formula & space group & case & functional & remark & result \\
\hline
AlV$_{2}$C & P6$_{3}$/mmc & diffusion of interstitial Ga & PBEsol on r2SCAN geometries & not checked against measurements & migration barrier within the (001) plane 0.24 eV; upper bound on the 3D migration barrier 6.54 eV; solution energy at the highest saddle point, relative to bulk Ga 3.26 eV \\
anatase TiO$_{2}$(001) ALD starting surface with 4.7 terminal hydroxyls (OH) per nm² & - & reaction O-Ti(OiPr)3* → O-TiH(OiPr)2* + Me2C=O (β-hydride elimination; following O-H* + Ti(OiPr)4 → O-Ti(OiPr)3* + iPrOH; the grafted Ti is bonded to one O and one OH of the surface), in-plane supercell area 1.28 nm² & RPBE//r2SCAN+rVV10 & not checked against measurements; the saddle may be that of another motion & energy barrier 2.41 eV; activation energy of the reverse reaction starting from the adsorbed products 0.20 eV \\
reaction Al(iPr-amd)(CH3)2* → Al(iPr-amd)(CH3)* + CH3* on Al-terminated NiAl(100) & - & iPr-amd: N,N'-diisopropylacetamidinate & harmonic transition-state theory on optB88-vdW//rev-vdW-DF2 & the same calculation in rev-vdW-DF2 missed its lab check on barriers & log10 of the forward rate constant in s⁻¹ at 200 °C 8.6; log10 of the forward rate constant in s⁻¹ at 300 °C 9.3; log10 of the forward rate constant in s⁻¹ at 400 °C 9.9; 300 °C reverse rate constant per site at unit coverages, log10(k/s⁻¹) 0.3; log10 of the reactive sticking probability at 300 °C 0.0 \\
amorphous InGaZnO4 with 6.9 OH per nm² & - & N atom (in C12H33N4Zr; bonded to H, 2 C and Zr) of reacted Zr(NEtMe)4 (turned into C12H33N4Zr (with H from the slab, on Ga and O)), coverage 0.43 per nm² & HSE06 ΔSCF on r2SCAN+rVV10 geometries & not checked against measurements; one small patch, and a learned potential made the glass; the surface is metastable, as it has a lower form; other products may be lower & shift in nitrogen 1s binding energy from that of nitrogen bonded to 2 C and Zr in gaseous tetrakis(ethylmethylamino)zirconium 1.78 eV \\
ZrHfO$_{4}$ & Pc & Sb$_{\mathrm{Hf}}$ center, polar orthorhombic phase, Hf and Zr in alternate (001) planes, charge 0, spin 1/2, about C1 symmetry, nucleus: Sb with 6 O at 2.02 to 2.33 Å, part of the defect and with the most spin & hybrid DFT (HSE06) & this charge is never the stable one & N$_{f}$↑ − N$_{f}$↓ in the atom's PAW sphere 0.002 electrons \\
hydrolysis of the Si–N linkage of the SiF$_{2}$-NH moiety in a ring-shaped silicon nitride model cluster, SiF$_{2}$NH(SiH$_{2}$NH), in water with H$_{3}$O⁺ acting as the acid & - & explicit solvation by 3 extra waters, 1 molar etchant, direct channel, not via an adduct & r2SCAN-D4/SMD//B3LYP-D4 & this method missed its lab check; rough, as its top isn't a saddle; ωB97M-V's Si-N barriers are far below those from measured etch rates & Δ‡G at 25 °C (greatest increase from the reactants or any preceding local minimum) 41.0 kJ/mol; per-bond log10 TST rate (rate in s⁻¹) for 1 M etchant at T = 25 °C 5.6 \\
MoSi$_{2}$ & I4/mmm & brittle cleavage along a (001) sheet of Pd solutes occupying Mo lattice sites, C11b structure, Pd sheet of 2.44 nm⁻² or 1 per 4 primitive surface cells, uncharged cell, fracture plane between atomic layers spaced 1.33 Å, Si outermost on each face & DFT (r2SCAN) & - & unrelaxed E$_{sep}$ (opening δ = 0.25 Å) 0.371 J m-2; unrelaxed E$_{sep}$ (opening δ = 0.45 Å) 0.950 J m-2; unrelaxed E$_{sep}$ (opening δ = 0.53 Å) 1.202 J m-2; unrelaxed E$_{sep}$ (opening δ = 0.65 Å) 1.579 J m-2; unrelaxed E$_{sep}$ (opening δ = 0.9 Å) 2.301 J m-2; unrelaxed E$_{sep}$ (opening δ = 1.4 Å) 3.307 J m-2 \\
hydroxylated α-cristobalite SiO$_{2}$(101) (single silanols, 4.9 OH/nm²) & - & reaction O-WF5* + MeOH → O-WF4(OMe)* + HF (co-reactant's ligand exchange; following O-H* + WF6 → O-WF5* + HF; the grafted W is bonded to one O of the surface), A$_{cell}$ = 1.63 nm² & transition-state theory on HSE06-D3(BJ)//r2SCAN+rVV10 with a ωB97M-V cluster correction & r2SCAN+rVV10 missed its lab check on barriers & base-10 log of the elementary-step rate constant, in s⁻¹, from the adsorbed initial state at 300 °C 1.5; base-10 log of the elementary-step rate constant, in s⁻¹, from the adsorbed initial state at 400 °C 2.7 \\
hexagonal GaN & - & (N$_{\mathrm{i}}$–Ge$_{\mathrm{Ga}}$) defect complex, net spin moment: 2 μB for charge +2, 1 μB for charge +1 & HISS & the pair isn't bound at some charges; such barriers missed their lab check, and real ones can be far lower & Marcus activation energy for electron capture by the defect in charge state +2 0.74 eV; classical hole capture barrier at charge +1 from the configuration coordinate diagram 0.12 eV; activation barrier for capture of a hole at charge +1, Marcus model 0.09 eV \\
amorphous indium gallium zinc oxide with an atomic ratio of In:Ga:Zn = 1:3:6 & - & Zn atom (bonded to 3 O; to 4 O without the defect; 1.81 Å from the defect) at an O vacancy with one H 2.9 Å away (charge -1; as H on metal; the missing O was bonded to 1 Ga and 2 Zn; the metals nearest to the vacant site are Ga at 1.5 Å, Zn at 1.7 Å, Zn at 1.8 Å, Zn at 2.7 Å and Ga at 3.3 Å) & HSE06 on r2SCAN geometries & such values missed their lab check; a learned potential made the glass; metals trap two of the electrons, and in HSE06 such forms are almost never as stable as charge +1 & nuclear quadrupole coupling constant C_Q of ⁶⁷Zn -35.4 MHz \\
aqueous Ge-Si scission with F⁻ as the etching species (GeH$_{2}$(SiH$_{3}$)-SiH$_{3}$ cluster for SiGe) & - & extra explicit waters: 2, etchant: 1 M, mechanism: direct (no adduct), path: alternative to the lowest found & DLPNO-CCSD(T)/CBS//B3LYP-D4 plus ωB97M-V/SMD solvation & this method missed its lab check; ωB97M-V's barriers for Ge and SiGe are far above those from measured etch rates & Δ‡G at 25 °C (greatest increase from the reactants or any preceding local minimum) 173.4 kJ/mol \\
hydroxyl-terminated wurtzite ZnO(0001) with bridging OH at a surface density of 5.6 nm⁻² & - & surface O atom (bonded to H and 2 Zn; accepting an H bond from O; 0.2 Å above the adsorbate-free surface's top heavy atom) beside the adsorbed product of the step O-H* + InMe2(dmp) → O-InMe(dmp)* + CH4 (dmp = 3-dimethylaminopropyl), surface concentration Γ = 0.92 nm⁻² & r2SCAN ΔSCF on r2SCAN+rVV10 geometries & its lab check passed, but had no case like this; the slab has an unscreened polarization field; the product may have lower forms & ΔBE_final(O 1s) vs. substrate peak 0.95 eV \\
a shorted capacitor of wurtzite Al0.67Sc0.33N (0001) on Pt(111) and under Ti(0001) & - & 8 cation planes thick, ordered alloy with zigzag chains of the rarer cation, fcc Pt and hcp Ti strained to fit the film, single domain, polarized toward the top interface & TASK on r2SCAN+rVV10 geometries & not checked against measurements; an electrode reconstructed; an interface reacted & normal component of the electric field within the film (negative if directed against the polarisation) -4.5 MV/cm \\
short-circuited Al(001)/PbTiO$_{3}$(001)/Al(001) capacitor with a tetragonal P4mm film & - & 16 cation planes thick, ending in TiO2 below and PbO above, fcc Al strained to fit the film, abrupt single-domain model, polarized toward the top interface, at the interface that the polarization points away from & r2SCAN+rVV10 & not checked against measurements & O(film)–Al(electrode) contacts per unit interface area 13.3 per nm²; min. contact length (film O to electrode Al) 1.84 Å; average O(film)–Al(electrode) contact distance 1.84 Å; Ti(film)–Al(electrode) contacts per unit interface area 26.6 per nm²; min. contact length (film Ti to electrode Al) 3.00 Å; average Ti(film)–Al(electrode) contact distance 3.00 Å \\
HCOO on the dmpd-covered Ru(10$\bar{1}$5) surface (1.2 dmpd nm⁻²) & - & 1.69 nm² cell, dmpd: 2,4-dimethylpentadienyl & rev-vdW-DF2 & - & Bader charge on the adsorbate (net) -0.63 e; work function change upon adsorption, ΔΦ -0.04 eV; highest harmonic vibrational frequency of the adsorbate 2937 cm-1 \\
c-Si & - & (Cr$_{\mathrm{i}}$–Zn$_{\mathrm{Si}}$) defect complex, charge +1, spin 3/2, about C3v symmetry, nucleus: Si with 4 Si at 2.36 to 2.40 Å and 1 Cr at 2.87 Å, 2.87 Å from the atom with the most spin, mean of 3 alike & DD-PBE0 on HSE06 geometries & may be spin-contaminated & site spin magnetisation (Voronoi-cell integration) 0.026 electrons \\
near-interface V_Al, SiO$_{2}$ on the polar faces of Al$_{0.25}$Ga$_{0.75}$N & - & 1.4 Å into the Al$_{0.25}$Ga$_{0.75}$N from interface 2 (N-face (000$\bar{1}$) Al$_{0.25}$Ga$_{0.75}$N against SiO$_{2}$), site bonded to 4 N & hybrid DFT (HSE06) & one site in one model; one charge is only metastable; the defect moves or rebonds away from this site; includes a wider rearrangement of the stack; this method missed its lab check & +4/+3 trap level above the Al$_{0.25}$Ga$_{0.75}$N valence band edge -0.29 eV; (+4/+3) charge transition level below the CBM of Al$_{0.25}$Ga$_{0.75}$N 4.01 eV; thermodynamic transition level ε(+4/+3) relative to the valence band maximum of amorphous SiO$_{2}$ 0.60 eV; energy from the +4/+3 transition level up to the amorphous SiO$_{2}$ CBM 6.87 eV \\
amorphous Ga-Zn-O with Ga:Zn = 2:1 & - & O atom (bonded to 2 Ga and 1 Zn; 2.79 Å from the defect) at an O vacancy with one H 2.2 Å away (charge -1; as H on metal; the missing O was bonded to 2 Ga and 1 Zn; the metals nearest to the vacant site are Ga at 1.2 Å, Zn at 1.9 Å, Ga at 2.4 Å, Ga at 2.7 Å and Zn at 3.1 Å) & HSE06 on r2SCAN geometries & such values missed their lab check; a learned potential made the glass; metals trap two of the electrons & ¹⁷O quadrupolar coupling constant C_Q 6.10 MHz \\
NiSi & Pnma & Nb$_{\mathrm{Ni}}$ center, element-rich limits at μ$_{i}$ = μ$_{i}$(pure element) or where a vacancy formation energy reaches zero, other compounds neglected & RPBE on r2SCAN geometries & not checked against measurements & heat of solution of bulk niobium at the Ni-rich limit 1.65 eV; heat of solution of bulk niobium at the Si-rich limit 0.73 eV \\
amorphous In-Ga-O with In:Ga = 1:2 & - & O atom (bonded to 2 In and 1 Ga; to 2 In and 2 Ga without the defect; 3.59 Å from the defect) at interstitial H (charge +1; as a hydroxyl; nearest metals Ga at 2.4 Å, In at 2.8 Å, Ga at 2.8 Å, In at 3.0 Å and Ga at 3.1 Å) & DFT (r2SCAN) & such values missed their lab check; a learned potential made the glass & ¹⁷O quadrupolar coupling constant C_Q 5.05 MHz; η (EFG) 0.66 \\
IrSi & Pnma & Rh diffusing by the vacancy mechanism, solute Rh substituted for Si plus an Si vacancy as the starting pair, whose minimum-energy configuration has Rh on the Ir site, b < a < c & optB86b-vdW on r2SCAN geometries & the same calculation in r2SCAN missed its lab check; an upper bound & diffusion activation energy at constant vacancy concentration 0.30 eV \\
the reaction Cu(hfac)(vtms)* → Cu(vtms)* + hfac* on Al-terminated θ-CuAl2(001) precovered with 1.6 hfac per nm² & - & 1.83 nm² cell, hfac: hexafluoroacetylacetonate, vtms: vinyltrimethylsilane, SiC5H12 & harmonic transition-state theory on rev-vdW-DF2 & this method missed its lab check on clean surfaces' barriers; the layer rearranges into a higher form than its reference, and a lower one may exist; may be too fast, as any rise to the separated fragments isn't counted & log10(reaction probability per collision from the gas) at 300 °C, site blocking by the layer ignored 0.0 \\
Ti$_{3}$AlC(001)/m-HfO$_{2}$(001)/Ti$_{3}$AlC(001) stack & - & Al atom (bonded to 1 O at 1.90 Å and 5 Ti at 2.76 to 3.14 Å; 2.7 Å from the defect's centre; in the electrode's outer plane) at a Ti vacancy (in the electrode's outer plane) in a stack & DFT (r2SCAN) & one small model of the interface; atoms move off their sites; the stack's own moments are left out & Bader charge on Al in the ground state -0.03 e \\
β-Ga2O3 & C2/m & Mg on Ga's site next to Zn on Ga's site, charge -1, spin 1/2, on the Ga site with 4 O at a mean 1.84 Å and the Ga site with 6 O at a mean 2.00 Å, about C1 symmetry, nucleus: Mg with 6 O at 2.01 to 2.14 Å, part of the defect, 2.07 Å from the atom with the most spin & DD-PBE0 on HSE06 geometries & the isotropic part lacks core polarization & isotropic part of the ²⁵Mg hyperfine tensor 2.17 MHz; ²⁵Mg axial hyperfine parameter b (A∥ = a + 2b) -0.28 MHz \\
IM2 along the aqueous-phase pathway for Si–N bond breaking by the H$_{2}$F$_{3}$⁻ anion in the Si(NH$_{2}$)(OH)$_{2}$-NH$_{2}$ cluster model of silicon nitride & - & 3 further explicit waters, etchant at 1 mol/L, associative path; at this point: adduct & B3LYP-D4/C-PCM & - & Si–N_LG distance (LG: leaving group) 1.989 Å; Si–F distance to the incoming group 1.722 Å; ∠(new ligand–central atom–leaving group) 178 degrees \\
hafnon (HfSiO$_{4}$) & - & Fe$_{\mathrm{i}}$ center & hybrid DFT (HSE06) & a lower state may be missing; this method missed its lab check on levels & zero-phonon line for hole capture in charge state +1 3.83 eV; reorganization energy for hole capture by the q = +1 defect 1.07 eV; average phonon energy for hole capture in charge state +1 71 meV; lower limit of the Huang-Rhys parameter for hole capture at q = +1 15.1; classical energy barrier for hole capture by multiphonon emission at charge +1 1.77 eV; emission peak energy for radiative hole capture in charge state +1 2.76 eV \\
interstitial Ni in amorphous TiO$_{2}$ & - & charge state +3, averaged over the lowest-energy site in each cell & DFT (r2SCAN) & a learned potential made the glass & Q$_{B}$(Ni) 1.46 e; total spin moment of the cell 1 μ_B \\
CF$_{2}$ on clean tetragonal SrTiO$_{3}$(001) with an outermost SrO layer & - & intact molecule, surface coverage 0.83 nm^-2 & r2SCAN+rVV10 & partly dissociated, with a bond stretched by over 18%; the real surface's reconstruction is left out; at best metastable, as a reacted form is lower in r2SCAN+rVV10 & Bader charge on the adsorbate (net, positive for electron loss) -0.30 e; adsorption-induced change in vacuum level, ΔE$_{vac}$ 1.17 eV \\
surface reaction MoOCl$_{3}$_ads → MoOCl$_{2}$_ads + Cl_ads on Mo(110) with 10.7 × 10¹⁴ cm⁻² of preadsorbed H & - & slab cell with a surface area of 1.12 nm² & r2SCAN+rVV10//rev-vdW-DF2 & the same calculation in rev-vdW-DF2 missed its lab check on clean surfaces' barriers; the barrier may be too low, as DFT didn't follow the whole path & transition-state energy relative to the gas-phase reactant -4.40 eV; difference in gas-referenced transition-state energy between the covered and clean surfaces (covered − clean) 1.17 eV \\
hydroxylated monoclinic ZrO$_{2}$ ($\bar{1}$11) facet with 4.5 μ-OH groups per nm² & - & Hf atom (bonded to 4 O, and to 2 O of the surface) of intact adsorbed Hf(OMe)4, surface concentration Γ = 0.75 nm⁻² & r2SCAN ΔSCF on r2SCAN+rVV10 geometries & not checked against measurements; a bond of the surface opens; less sure for a transition metal in a compound & Hf 4f7/2 chemical shift referenced to Hf bonded to 4 O in gaseous hafnium(IV) methoxide -0.60 eV; initial-state part of the Hf 4f7/2 shift (relative to Hf bonded to 4 O in gaseous Hf(OMe)4) 0.64 eV; final-state (screening) part of the Hf 4f7/2 shift (relative to Hf bonded to 4 O in gaseous Hf(OMe)4) -1.24 eV \\
product adduct in the gas-phase ligand-exchange reaction of MoOF$_{4}$ with Zn(C$_{2}$H$_{5}$)$_{2}$ to give MoO(C$_{2}$H$_{5}$)F$_{3}$ and Zn(C$_{2}$H$_{5}$)F & - & spin-zero state & PW6B95-D3(BJ)//ωB97X-D3(BJ) & not checked against measurements & enthalpy minus the summed enthalpies of the isolated reactants, all at 298 K -114.9 kJ/mol \\
PbZrO3 & Pbam & Mn on Zr's site, in the growth that favours it most, with chemical potentials relative to the elements of -4.33 eV for Mn and -9.04 eV for Zr & r2SCAN with HSE06 band edges & not converged with the cell's size; not checked against measurements & formation energy at the VBM for charge state +3 -0.32 eV \\